{"compound": "Ho3Au5Sb4", "space_group": "P-43m", "method": "r2SCAN", "density [g/cm3]": 10.97, "density of states at the Fermi level [per eV per atom]": 0.442}
{"compound": "CsNaCoI4", "space_group": "P2_1", "method": "r²SCAN+rVV10", "density [g/cm3]": 4.31, "formation energy with respect to competing phases [meV atom⁻¹]": 16, "E_coh per atom [eV/atom]": 2.86}
{"compound": "BaNi2(AsO4)2", "space_group": "R-3", "method": "r²SCAN+U", "density [g/cm3]": 5.26, "formation energy with respect to competing phases [meV atom⁻¹]": -31}
{"compound": "CsMnF2", "space_group": "P4/mmm", "method": "r²SCAN+U", "density [g/cm3]": 4.58}
{"compound": "CsCo2(PO4)2", "space_group": "I-4", "method": "r2SCAN", "density [g/cm3]": 2.95, "formation energy with respect to competing phases [meV atom⁻¹]": 41, "E_coh per atom [eV/atom]": 5.05}
{"compound": "LiBaNbO4", "space_group": "P63", "method": "PBE", "density [g/cm3]": 4.03, "formation energy with respect to competing phases [meV atom⁻¹]": 52, "E_coh per atom [eV/atom]": 5.98}
{"compound": "CeTiGe", "space_group": "I4/mmm", "method": "r2SCAN", "density [g/cm3]": 6.30, "formation energy with respect to competing phases [meV atom⁻¹]": -36, "E_coh per atom [eV/atom]": 4.90, "density of states at the Fermi level [per eV per atom]": 0.45}
{"compound": "NaIn2", "space_group": "Imma", "method": "r2SCAN", "density [g/cm3]": 5.13, "E_coh per atom [eV/atom]": 2.20, "density of states at the Fermi level [per eV per atom]": 0.32}
{"compound": "alpha-ThC2", "space_group": "C2/c", "method": "r2SCAN", "density [g/cm3]": 9.05, "formation energy with respect to competing phases [meV atom⁻¹]": -77, "E_coh per atom [eV/atom]": 7.45, "density of states at the Fermi level [per eV per atom]": 0.34, "experiment": "density 8.96 g/cm³ (monoclinic), cohesive energy 7.35 eV per atom (monoclinic, atomization energy from thermochemical data at 298 K)"}
{"compound": "CsUOCl4", "space_group": "P4/m", "method": "r2SCAN", "density [g/cm3]": 3.86, "formation energy with respect to competing phases [meV atom⁻¹]": -21, "E_coh per atom [eV/atom]": 4.48}
{"compound": "Na4SnO3", "space_group": "Cc", "method": "PBE", "density [g/cm3]": 3.05, "formation energy with respect to competing phases [meV atom⁻¹]": 50, "E_coh per atom [eV/atom]": 3.45}
{"compound": "TmCuSn", "space_group": "P6_3mc", "method": "PBE", "density [g/cm3]": 9.20, "formation energy with respect to competing phases [meV atom⁻¹]": -88, "density of states at the Fermi level [per eV per atom]": 0.14}
{"compound": "TlNiCl3", "space_group": "P63/mmc", "method": "r²SCAN+U", "density [g/cm3]": 5.08}
{"compound": "SrThB4C4", "space_group": "P4/m", "system": "no spin", "method": "r2SCAN", "density [g/cm3]": 6.00, "E_coh per atom [eV/atom]": 6.72, "density of states at the Fermi level [per eV per atom]": 0.202}
{"compound": "Zr2AsO2", "space_group": "P6_3/mmc", "method": "PBE", "density [g/cm3]": 6.36, "formation energy with respect to competing phases [meV atom⁻¹]": 191, "E_coh per atom [eV/atom]": 6.65, "density of states at the Fermi level [per eV per atom]": 0.41}
{"compound": "Ti2Ni5Pt", "space_group": "Cmcm", "method": "r2SCAN", "density [g/cm3]": 10.02, "formation energy with respect to competing phases [meV atom⁻¹]": 9, "density of states at the Fermi level [per eV per atom]": 0.16}
{"compound": "Y2MgSi2", "space_group": "P4/mbm", "method": "r2SCAN", "density [g/cm3]": 3.94, "formation energy with respect to competing phases [meV atom⁻¹]": -66, "E_coh per atom [eV/atom]": 4.64, "density of states at the Fermi level [per eV per atom]": 0.29}
{"compound": "KCuF6", "space_group": "R-3", "method": "r2SCAN", "density [g/cm3]": 3.36, "formation energy with respect to competing phases [meV atom⁻¹]": 43, "E_coh per atom [eV/atom]": 2.88}
{"compound": "ZnAl2S4", "space_group": "I-4", "method": "r²SCAN+rVV10", "density [g/cm3]": 2.86, "formation energy with respect to competing phases [meV atom⁻¹]": 21, "E_coh per atom [eV/atom]": 4.27, "experiment": "ZnAl2S4 (β', P63mc): density 2.63 g/cm³ (298 K)"}
{"compound": "BeInAlTe4", "space_group": "I-4", "method": "r2SCAN", "density [g/cm3]": 5.04, "formation energy with respect to competing phases [meV atom⁻¹]": 0, "E_coh per atom [eV/atom]": 3.19}
{"compound": "Li2Fe5F12", "space_group": "C2/m", "method": "PBE", "density [g/cm3]": 3.84, "formation energy with respect to competing phases [meV atom⁻¹]": 94, "E_coh per atom [eV/atom]": 4.30}
{"compound": "AgBaGdTe3", "space_group": "Cmcm", "method": "PBE", "density [g/cm3]": 6.52, "E_coh per atom [eV/atom]": 3.85}
{"compound": "CaHfO2(OH)2", "space_group": "Pnc2", "system": "no spin", "method": "r²SCAN+rVV10", "density [g/cm3]": 5.68, "E_coh per atom [eV/atom]": 5.81}
{"compound": "Sn", "space_group": "Cmce", "system": "no spin", "method": "r2SCAN", "density [g/cm3]": 5.69, "E_coh per atom [eV/atom]": 3.15, "density of states at the Fermi level [per eV per atom]": 0.05, "experiment": "Sn (I41/amd): cohesive energy 3.12 eV per atom (heats of formation); Sn (β (white), I41/amd): density 7.31 g/cm³ (293 K)"}
{"compound": "Sb2TeSe2", "space_group": "R3m", "method": "rev-vdW-DF2", "density [g/cm3]": 6.09, "formation energy with respect to competing phases [meV atom⁻¹]": -4}
{"compound": "NbZn", "space_group": "Pm-3m", "method": "r2SCAN", "density [g/cm3]": 8.24, "formation energy with respect to competing phases [meV atom⁻¹]": 259, "E_coh per atom [eV/atom]": 3.88, "density of states at the Fermi level [per eV per atom]": 0.79}
{"compound": "EuSiF6", "space_group": "R-3", "method": "r2SCAN", "density [g/cm3]": 4.47, "formation energy with respect to competing phases [meV atom⁻¹]": 35, "E_coh per atom [eV/atom]": 5.23}
{"compound": "Na2Li2SrP2", "space_group": "R-3m", "method": "r2SCAN", "density [g/cm3]": 2.38, "formation energy with respect to competing phases [meV atom⁻¹]": 6, "E_coh per atom [eV/atom]": 2.81}
{"compound": "CsAgPtTe2", "space_group": "P2/m", "method": "r2SCAN", "density [g/cm3]": 6.85, "E_coh per atom [eV/atom]": 3.32}
{"compound": "L21 YAg2In", "method": "PBE", "density [g/cm3]": 8.09, "formation energy with respect to competing phases [meV atom⁻¹]": -35, "E_coh per atom [eV/atom]": 3.28, "density of states at the Fermi level [per eV per atom]": 0.37}
{"compound": "CsAsO3", "space_group": "Pbcm", "method": "r2SCAN", "density [g/cm3]": 4.41, "formation energy with respect to competing phases [meV atom⁻¹]": 30, "E_coh per atom [eV/atom]": 4.06}
{"compound": "Cs2Zn3Se4", "space_group": "Ibam", "method": "PBE", "density [g/cm3]": 4.79, "formation energy with respect to competing phases [meV atom⁻¹]": -28, "E_coh per atom [eV/atom]": 2.62}